near-interface H interstitial in nitrided SiO2/4H-SiC on the polar faces (0.2 Å inside amorphous SiO2 from interface 2 between nitrided SiO2 and the (000-1) C face of 4H-SiC, coordinated by 1 N (q = +1) or 1 C (q = -1)) was studied in TASK (remark: one site in one model; includes a wider rearrangement of the stack; its rebonding leaves an atom further out short of a bond; the same calculation in HSE06 missed its lab check), where its effective correlation energy U (charge 0) equals 0.24 eV.